Calculated properties

formula, symmetry, system, theory, remark, lowest optical phonon frequency at Γ (imaginary shown as negative) [1/cm]
Ga2O3, R3m, on the lattice of Al2O3, DFT (PBEsol), -, 126.1
Pr₂MnTiO₆, "Fm3̄m, cubic", -, PET-OMat-S (machine-learned potential), not the ground state, -262.9
MoSe₂, -, ultrathin sheet, r2SCAN+rVV10+SOC, -, 168.5
In₂ScAlO₆, "P4/mmm, tetragonal", -, DFT (PBEsol), -, -387.1
ordered Hf₀.₅Ti₀.₅S₂, "P2₁/m, monoclinic", -, DFT (r2SCAN), -, 60.64
Nb₃Al₅, "Pmmm, orthorhombic", -, PET-OMAD-S (machine-learned potential), -, 141.0
LaGaSe₃, "Pm3̄m, cubic", -, PET-OMAD-S (machine-learned potential), -, -91.41
L10 NiCu, P4/mmm, -, PET-OMAD-S (machine-learned potential), -, 193.5
ordered AlAs₀.₅Sb₀.₅, "P4̄m2, tetragonal", +2% uniaxial strain along [110], PET-MAD-S 1.6 (machine-learned potential), -, 82.62
SiSn, Fm-3m, +0.75% biaxial strain in the (001) plane, MACE-MPA-0 (machine-learned potential), -, 159.4
CrZrCN, "R3m, rhombohedral", -, PET-OMat-S (machine-learned potential), not the ground state, 150.7
PdCuP, "P6̄2m, hexagonal", -, PET-OMat-S (machine-learned potential), -, 44.08